formula  case  functional  remark  site-projected net spin of p character (PAW sphere) [electrons]
baddeleyite-type hafnium oxide  Cd-on-Hf substitution (Cd(Hf)), charge -1, spin 1/2, about C1 symmetry, nucleus: O with 3 Hf at 2.13 to 2.20 Å and 1 Cd at 2.35 Å, 2.67 Å from the atom with the most spin  DFT-HSE06  this charge is never the stable one  0.027